Computed values

compound & system & functional & remark & reactant complex energy with respect to the isolated molecule and the empty glass [eV] \\
\hline
hydrogenated amorphous SiC with 42 atomic percent hydrogen (simulated as Si40C44H60) & reaction Si-Si + CH3OH → Si-OCH3 + H-Si of one molecule with one Si-Si bond, at one 2.4 Å bond picked for a low transition state and for a low product, with the attacked Si bonded to 3 C and 1 Si, and the leaving Si to 3 C and 1 Si at angles of 96°, 101° and 118° to the bond & rev-vdW-DF2 on r2SCAN+rVV10 geometries & not checked against measurements; the glass is a bond-switching model & -0.42 \\
amorphous LaAlO3 network & reaction Al-O + H2S → Al-SH + H-O of one molecule with one Al-O bond, at one 1.73 Å bond picked for a low transition state, with the attacked Al bonded to 4 O, and the leaving O to 2 Al and 1 La at angles of 114° and 138° to the bond & rev-vdW-DF2 on r2SCAN+rVV10 geometries & not checked against measurements; a learned potential made the glass; other bonds change too; the search is unsure in glasses with a metal; includes a lasting rearrangement of the glass & 1.08 \\
amorphous La2O3 network & reaction La-O + H2 → La-H + H-O of one molecule with one La-O bond, at one 2.44 Å bond picked for a low transition state, with the attacked La bonded to 6 O, and the leaving O to 4 La at angles of 90°, 119° and 137° to the bond & r2SCAN+rVV10 & not checked against measurements; a learned potential made the glass; the search is unsure in glasses with a metal & 0.01 \\
amorphous Al2SiO5 network & reaction Al-O + HCl → Al-Cl + H-O of one molecule with one Al-O bond, at one 1.75 Å bond picked as typical, with the attacked Al bonded to 4 O, and the leaving O to 1 Si and 2 Al at angles of 116° and 150° to the bond & PBE0-D3(BJ) on r2SCAN+rVV10 geometries & not checked against measurements; a learned potential made the glass; the search is unsure in glasses with a metal & 3.52 \\